Formula  System  Theory  Remark  Initial-state term of ΔE$_B$(Si 2p) relative to the same atom in the defect-free model [eV]  Contribution of final-state screening to the silicon 2p XPS shift compared with the same atom without the defect [eV]
nitrided SiO$_2$/4H-SiC (polar faces)  Si atom (bonded to 4 C at 1.86 to 1.95 Å; 2.5 Å from the defect's centre; 0.7 Å into the 4H-SiC from the interface at the Si face (0001) of 4H-SiC) at interstitial H (charge 0; spin moment 1 μB; 1.1 Å into the amorphous SiO2 from the interface at the Si face (0001) of 4H-SiC) in a stack  PBEsol ΔSCF on HSE06 geometries  atoms' shifts narrowly missed their lab check; one small model of the interface; the frozen core made Si's shifts 12% too large in test molecules  -0.13  0.06